Calculations on Co(acac)2 adsorbed on Si-terminated CoSi2(111) precovered with 4.0 Si per nm² (1.49 nm² cell, acac: acetylacetonate) with rev-vdW-DF2 yield a q_ads (Bader) of -1.06 e, a change in surface work function after adsorption of -0.98 eV and an upper end of the adsorbate's harmonic vibrational spectrum of 3103 1/cm.
With PBEsol ΔSCF on r²SCAN+rVV10 geometries, we obtain for an N atom (bonded to 2 C and Zr; one of 3 alike) of intact adsorbed Zr(NMe2)4 on SiO2 (amorphous, 4.1 surface OH per nm²) (at a coverage of 0.69/nm²) (remark: not checked against measurements; one small patch, and a learned potential made the glass; the surface is metastable, as it has a lower form; at best metastable, as a reacted form is lower) a binding-energy shift of the N 1s photoelectron peak relative to the N site bonded to 2 C and Zr in the gas-phase TDMAZ precursor of -0.06 eV.
With ωB97M-V//ωB97X-D3(BJ), we obtain for the gas-phase dissociation RuCpEt(CO) → RuCpEt + CO (remark: not checked against measurements; far from the other functionals) an energy required to break the bond at T = 0 K of 2.06 eV.
With LAK on r²SCAN geometries, we obtain for an O atom (bonded to 1 In and 2 Ga; 3.47 Å from the defect) at an O vacancy holding one H (charge +1; as H on metal; the missing O was bonded to 3 Ga; nearest metals Ga at 2.0 Å, Ga at 2.2 Å, Ga at 2.7 Å, Ga at 3.0 Å and Ga at 3.3 Å) in amorphous In-Ga oxide (In:Ga = 1:5) (remark: such values missed their lab check; a learned potential made the glass; includes a lasting rearrangement of the glass) a ¹⁷O QCC (C_Q) of 5.40 MHz.
Calculations on F on O's site in amorphous Ga2O3 (at an O site originally bonded to Ga at 1.83 Å, Ga at 1.93 Å, Ga at 1.95 Å, Fermi level at the conduction band minimum, against ½F2 and ½O2) with DD-PBE0 (remark: a learned potential made the glass; not checked against measurements; one site in one model) yield an energy of formation for charge state +1 of 0.84 eV and an energy of formation for charge state -1 of 0.48 eV.
Calculations on Nb3Be2 (space group P4/mbm) (r2SCAN-optimized geometry) with LAK yield a v_F (Fermi-surface average) of 3.89 ×10⁵ m/s.
Calculations on the Rh(CH2CHCH2)(CO)* → Rh(CO)* + CH2CHCH2* reaction on silicon-terminated MnP-type RhSi(011) (axes b < a < c) with RPBE//rev-vdW-DF2 (remark: this method puts whole depositions too far uphill) yield an energy change of the surface reaction, each species adsorbed on its own of 0.20 eV.
Calculations on AlH(CH3)F* on Al/Ir-terminated IrAl(110) with rev-vdW-DF2 (remark: this method missed its lab check; a bond is so stretched that an adsorbate may be little more than its pieces) yield a binding energy to the surface (negative if bound) of -3.16 eV and an energy of formation from Al(s), CH4(g), HF(g) and H2(g) of -3.44 eV.
With r2SCAN, we obtain for an In atom (bonded to 5 O; to 6 O without the defect; 2.45 Å from the defect) at an O vacancy (charge +2; the missing O was bonded to 3 In and 1 Zn; nearest metals In at 2.5 Å, In at 2.5 Å, In at 2.6 Å, Zn at 2.7 Å and In at 3.3 Å) in amorphous indium gallium zinc oxide with an atomic ratio of In:Ga:Zn = 10:1:1 (remark: such values missed their lab check, which had only other elements; a learned potential made the glass) a quadrupole coupling constant C_Q of ¹¹⁵In of 280 MHz and an EFG asymmetry parameter η of 0.27.
Calculations on a free-standing rutile (P42/mnm) TiO2(100) slab with 6 cation layers (2×2 surface supercell (54 Å²), each surface carrying 2 additional O as peroxo species) with r²SCAN+rVV10 (remark: not checked against measurements) yield a cation Bader charge averaged over cation layer 1 on both sides (layer 1 = outermost) of 2.28 e, a cation Bader charge averaged over cation layer 2 on both sides (layer 1 = outermost) of 2.36 e and a cation Bader charge averaged over cation layer 3 on both sides (layer 1 = outermost) of 2.36 e.
With PBEsol, we obtain for the band of the N-H stretch of hydrogen-bonded NH bonded to two Si (one mode per cell) on amorphous Si3N4 with 4.3 F and 4.3 NH per nm² (1.2 nm² cell) (remark: not checked against measurements; one small patch, and a learned potential made the glass) a per-cell infrared absorption intensity for light polarized normal to the surface of 12 km/mol.
Calculations on an isolated Cu adatom on W(110) whose top layer contains Sb at a fraction of 1/4 with transition-state theory on RPBE with r²SCAN+rVV10's prefactor (remark: not checked against measurements; the added element's arrangement is assumed; the prefactor is assumed, and may be tenfold off) yield an exchange rate per path with a surface atom at 25 °C of 1.8 s⁻¹, an exchange rate per path with a surface atom at 100 °C of 520 s⁻¹, an exchange rate per path with a surface atom at 250 °C of 340000 s⁻¹ and an exchange rate per path with a surface atom at 400 °C of 1.2e+07 s⁻¹.
With r2SCAN, we obtain for F on O's site in amorphous In-Zn oxide (In:Zn = 1:2) (charge +1, as a fluoride ion, with F bonded to Zn at 2.01 Å, Zn at 2.04 Å, In at 2.12 Å) (remark: a learned potential made the glass) a harmonic frequency of the defect's highest localized mode with the host clamped of 419 1/cm and a Bader charge on that F atom of -0.78 e.
With PBEsol, we obtain for a Pt-on-Sn substitution in rutile tin(IV) oxide (space group P4_2/mnm) (uncharged) an on-site spring constant k_min of platinum in the most compliant direction of 36.3 eV/Å², an on-site force constant of Pt along the intermediate principal axis of 37.4 eV/Å² and an on-site spring constant k_max of platinum in the direction of greatest stiffness of 49.9 eV/Å².
With r²SCAN-D4//ωB97X-D3(BJ), we obtain for the gas-phase ion-pair formation e⁻ + AuMe3(PMe3) → AuMe3⁻ + PMe3⁺ + e⁻ (remark: not checked against measurements) a minimum energy thermochemically required for the reaction at 0 K of 8.16 eV.
Calculations on a P-on-Hf substitution in monoclinic hafnium(IV) oxide (space group P2_1/c) (net magnetization 1 μB (q = 0), 0 μB (q = -1)) with r2SCAN (remark: one charge is never the lowest (negative U); such barriers missed their lab check, and real ones can be far lower) yield a classical barrier for electron capture at charge state 0 (configuration-coordinate diagram) of 0.35 eV and a Marcus barrier for conduction-band electron capture by the 0 charge state of 0.40 eV.